First-principles data

Task: estimate the PBEsol ΔSCF on r2SCAN+rVV10 geometries result for a Cl atom (in ClH2Si; bonded to Si; accepting an H bond from O) of the adsorbed product of the step O-H* + SiH2Cl2 → O-SiH2Cl* + HCl on hydroxylated α-Al2O3(0001) termination with 15.3 μ-OH/nm² (surface coverage 0.73 nm⁻²) (remark: not checked against measurements; the product may have lower forms).
Answer: Cl 2p3/2 binding energy shift relative to Cl bonded to Si in gas-phase SiH2Cl2 -2.19 eV

Q: What does r2SCAN ΔSCF on r2SCAN+rVV10 geometries give for a Cl atom (in Cl2MoO; bonded to Mo) of the adsorbed product of the step O-MoOCl3* + H → O-MoOCl2* + HCl (earlier: MoOCl4 binds at O-H and loses Cl as HCl) on α-cristobalite SiO2(101) with 4.9 single silanols per nm² (coverage 0.61 per nm²) (remark: not checked against measurements; the product may have lower forms)?
A: The Cl 2p3/2 binding energy shift relative to Cl bonded to Mo in gas-phase MoOCl4 is -1.41 eV, the ΔBE_initial(Cl 2p3/2) vs. Cl bonded to Mo in MoOCl4(g) is -1.14 eV and the screening term in ΔE_B(Cl 2p3/2) relative to Mo-bound Cl in MoOCl4(g) is -0.27 eV.

Q: What does r2SCAN ΔSCF on r2SCAN+rVV10 geometries give for a Cl atom (bonded to Si) of intact adsorbed SiHCl3 on Ir(111) slab with a p(2×2) array of O adatoms in threefold fcc positions (¼ monolayer) (surface coverage 0.98 nm⁻²) (remark: not checked against measurements; partly dissociated, with a bond stretched by over 18%; at best metastable, as a reacted form is lower)?
A: The Cl 2p3/2 BE shift (after adding the work function of the surface without adsorbates, reference: Cl attached to Si in SiHCl3 vapor) is -3.07 eV, the initial-state component of the Cl 2p3/2 binding energy shift with respect to Cl bound to Si in gaseous SiHCl3, vacuum-referenced by adding the adsorbate-free surface's work function is -0.48 eV and the core-hole screening part of the Cl 2p3/2 CLS relative to Cl bonded to Si in an isolated SiHCl3 molecule, with the pre-adsorption surface work function added to the binding energy is -2.59 eV.

Task: estimate the PBEsol ΔSCF on r2SCAN+rVV10 geometries result for a Cl atom (in Cl3Hf; bonded to Hf; one of 3 alike) of the adsorbed product of the step O-H* + HfCl4 → O-HfCl3* + HCl on Si(100)-(2×1) with one OH and one H coadsorbed on each dimer in a non-alternating arrangement along the row (surface coverage 0.85 nm⁻²) (remark: not checked against measurements; the product may have lower forms).
Answer: Cl 2p3/2 binding energy shift relative to Cl bonded to Hf in gas-phase HfCl4 -2.54 eV